gallium arsenide, N incorporated on the As sublattice complexed with Zn incorporated on the Ga sublattice, charge -1, C3v symmetry, atom: the defect's N, with 3 Ga and 1 Zn as neighbours by r2SCAN -> single-atom (Einstein) wavenumber (stiffest axis, with all other atoms held) 478 cm-1, single-atom (Einstein) wavenumber (middle axis, with all other atoms held) 478 cm-1, single-atom (Einstein) wavenumber (softest axis, with all other atoms held) 412 cm-1
wurtzite ZnO in P63mc, Na on Zn's site, charge -1, C3v symmetry, atom: the defect's Na, with 4 O as neighbours by PBEsol at r2SCAN's lattice -> single-atom (Einstein) wavenumber (stiffest axis, with all other atoms held) 277 cm-1